Simulation summary

[DFT (r2SCAN)] monoclinic K3LuF6 [C2/m]: calculated minimum direct energy gap = 6.00 eV
[hybrid DFT (HSE06)] UIBrF [R3m]: calculated minimum direct energy gap = 2.28 eV
[hybrid DFT (HSE06)] triclinic C12H19NO3 [P1]: calculated minimum direct energy gap = 5.52 eV, calculated Eg (with SOC) = 5.49 eV
[hybrid DFT (HSE06)] KNpTaO6 [Imma]: calculated minimum direct energy gap = 3.45 eV
[hybrid DFT (HSE06)] CoRuF6 [P1]: calculated minimum direct energy gap = 2.49 eV
[hybrid DFT (HSE06)] orthorhombic Cs2SeOF4 [Cmcm]: calculated minimum direct energy gap = 6.77 eV, calculated Eg (with SOC) = 6.69 eV
[hybrid DFT (HSE06)] TiTcRuSb [F-43m]: calculated minimum direct energy gap = 1.17 eV, calculated Eg (with SOC) = 0.67 eV, calculated lowest direct energy gap with spin–orbit effects = 1.17 eV
[GW (G0W0 from r²SCAN)] trigonal KScMo2O8 [P-3m1]: calculated minimum direct energy gap = 6.35 eV, spectral weight of the quasiparticle peak at the VBM = 0.75, quasiparticle renormalization factor Z at the CBM = 0.79, calculated Eg (with SOC) = 6.33 eV, calculated lowest direct energy gap with spin–orbit effects = 6.33 eV
[hybrid DFT (HSE06)] orthorhombic NaLaGa4S8 [Fddd]: calculated minimum direct energy gap = 3.22 eV, calculated Eg (with SOC) = 3.22 eV
[hybrid DFT (HSE06)] monoclinic MnTeS4 [P2/m]: calculated minimum direct energy gap = 0.37 eV
[hybrid DFT (HSE06)] rhombohedral CsClF6 [R-3m]: calculated minimum direct energy gap = 4.54 eV, calculated Eg (with SOC) = 4.38 eV
[r²SCAN+rVV10] monoclinic Mg3Ga2Br8 [C2/m]: calculated minimum direct energy gap = 3.58 eV
[hybrid DFT (HSE06)] cubic CaLu2O4 [Fd-3m]: calculated minimum direct energy gap = 5.52 eV, calculated Eg (with SOC) = 5.42 eV, calculated lowest direct energy gap with spin–orbit effects = 5.49 eV
[DFT (r2SCAN)] tetragonal PrBiCu2O2S2 [P4mm] (remark: 4f levels left out): calculated minimum direct energy gap = 0.90 eV
[hybrid DFT (HSE06)] monoclinic Li2TiS3 [C2/m]: calculated minimum direct energy gap = 1.77 eV, calculated Eg (with SOC) = 1.61 eV
[hybrid DFT (HSE06)] orthorhombic SiOF2 [Pbcm]: calculated minimum direct energy gap = 8.57 eV, calculated Eg (with SOC) = 8.57 eV
[hybrid DFT (HSE06)] NaAg2PuBr6 [R-3]: calculated minimum direct energy gap = 3.28 eV
[hybrid DFT (HSE06)] Sr2Mg2P3 [C2/m]: calculated minimum direct energy gap = 1.21 eV, calculated Eg (with SOC) = 1.10 eV
[hybrid DFT (HSE06)] monoclinic FrTlSb [C2/m]: calculated minimum direct energy gap = 0.75 eV, calculated Eg (with SOC) = 0.47 eV, calculated lowest direct energy gap with spin–orbit effects = 0.65 eV
[hybrid DFT (HSE06)] orthorhombic RbNbB2O6 [Pmn21]: calculated minimum direct energy gap = 5.09 eV, calculated Eg (with SOC) = 4.84 eV
[hybrid DFT (HSE06)] monoclinic NiSbO2I [P21/m]: calculated minimum direct energy gap = 2.12 eV, calculated Eg (with SOC) = 1.94 eV
[hybrid DFT (HSE06)] cubic LaIrF6 [Fm-3m]: calculated minimum direct energy gap = 4.47 eV, calculated Eg (with SOC) = 4.15 eV, calculated lowest direct energy gap with spin–orbit effects = 4.19 eV
[hybrid DFT (HSE06)] monoclinic C10H8I2N2Zn [C2/c]: calculated minimum direct energy gap = 3.37 eV, calculated Eg (with SOC) = 3.14 eV, calculated lowest direct energy gap with spin–orbit effects = 3.14 eV
[r²SCAN+rVV10] rhombohedral NaTaBr6 [R-3]: calculated minimum direct energy gap = 2.26 eV, calculated Eg (with SOC) = 2.02 eV
[hybrid DFT (HSE06)] rhombohedral UHBrCl [R3m]: calculated minimum direct energy gap = 2.33 eV
[hybrid DFT (HSE06)] monoclinic K2LaBiO4 [P2/m]: calculated minimum direct energy gap = 3.32 eV, calculated Eg (with SOC) = 2.48 eV, calculated lowest direct energy gap with spin–orbit effects = 2.92 eV
[hybrid DFT (HSE06)] monoclinic LiNb(PO4)2 [C2/m]: calculated minimum direct energy gap = 4.48 eV, calculated Eg (with SOC) = 4.39 eV
[r²SCAN+rVV10] monoclinic K2NdYS4 [P2/m] (remark: 4f levels left out): calculated minimum direct energy gap = 2.57 eV
[hybrid DFT (HSE06)] monoclinic LaCuMnSe3 [P21/m]: calculated minimum direct energy gap = 1.60 eV
[r²SCAN+rVV10] triclinic C18H28CoF6O6 [P-1]: calculated minimum direct energy gap = 1.71 eV
[r²SCAN+U+rVV10] monoclinic MnHClF2 [P21/m]: calculated minimum direct energy gap = 4.86 eV
[hybrid DFT (HSE06)] Sr2SnI6 [C2/m]: calculated minimum direct energy gap = 3.18 eV, calculated Eg (with SOC) = 2.88 eV, calculated lowest direct energy gap with spin–orbit effects = 3.02 eV